First-principles data

Compound & Symmetry & System & Theory & Result \\
\hline
orthorhombic HfNbN$_2$ & Pbcm & - & N12 & density of states N(E) averaged over approximately E$_F$ ± 0.4 eV 0.322 states/eV per atom \\
La2CoSi & R3m & neutral Si interstitial, 28-atom cell & v2-sregTM & density of states N(E) averaged over approximately E$_F$ ± 0.4 eV 1.135 states/eV per atom \\
rhombohedral IrPd$_3$Al$_4$ & R3 & - & HSE & density of states N(E) averaged over approximately E$_F$ ± 0.4 eV 0.318 states/eV per atom \\
LaNiO3 & R-3c & Li substituting for Ni, 1 in 8 & HSE & density of states N(E) averaged over approximately E$_F$ ± 0.4 eV 0.071 states/eV per atom; spin polarization around the Fermi energy 99.49 %; total spin moment per cell 5 μ_B; largest local spin magnetic moment μ$_{spin}$ 1.429 μ_B \\
trigonal Ca$_3$Pd$_9$B$_2$Ge & P$\bar{3}$ & substitutional Sc on the Ca site (12-fold site), 1 in 9 & r²SCAN & density of states N(E) averaged over approximately E$_F$ ± 0.4 eV 0.323 states/eV per atom \\
orthorhombic Ir$_5$Rh & Amm2 & substitutional Ag on the Rh site, 1 in 6 & r²SCAN+D3(BJ)-ATM & density of states N(E) averaged over approximately E$_F$ ± 0.4 eV 1.195 states/eV per atom \\
tetragonal RuO$_2$ & P4$_2$/mnm & substitutional Zr on the Ru site, 1 in 8 & GGA-PBEsol & density of states N(E) averaged over approximately E$_F$ ± 0.4 eV 0.639 states/eV per atom \\
rhombohedral In$_3$Al$_4$P$_4$Sb$_3$ & R3m & neutral Sb vacancy (site 2 of 3), 42-atom cell & GGA-PBEsol & density of states N(E) averaged over approximately E$_F$ ± 0.4 eV 0.132 states/eV per atom \\
rhombohedral ordered Ta$_{0.625}$Nb$_{0.375}$C & R$\bar{3}$m & - & MS0 & density of states N(E) averaged over approximately E$_F$ ± 0.4 eV 0.324 states/eV per atom \\
Ba2Pd4Zn3Ga & P-4m2 & neutral Zn-on-Pd antisite (site 3 of 3), 30-atom cell & HSEsol & density of states N(E) averaged over approximately E$_F$ ± 0.4 eV 0.393 states/eV per atom \\
TiSnS3Se & Imm2 & - & r²SCAN+SOC & density of states N(E) averaged over approximately E$_F$ ± 0.4 eV 0.146 states/eV per atom \\
trigonal NiAu$_2$Sb$_6$ & P$\bar{3}$1m & neutral Xe at an interstitial site, 27-atom cell & HSE & density of states N(E) averaged over approximately E$_F$ ± 0.4 eV 0.358 states/eV per atom \\